DFT results

An O atom (bonded to 1 In and 2 Zn; 2.80 Å from the defect) at interstitial H (charge -1; as H on metal; nearest metals Zn at 1.8 Å, In at 1.9 Å, Zn at 2.7 Å, Ga at 2.7 Å and In at 2.8 Å) in amorphous InGaZnO4 of low density (5.24 g/cm³) was studied in HSE06 on r2SCAN geometries (remark: such values missed their lab check; a learned potential made the glass; usually not the lowest form at this charge; includes a lasting rearrangement of the glass), where its ¹⁷O quadrupolar coupling constant C_Q equals 4.71 MHz.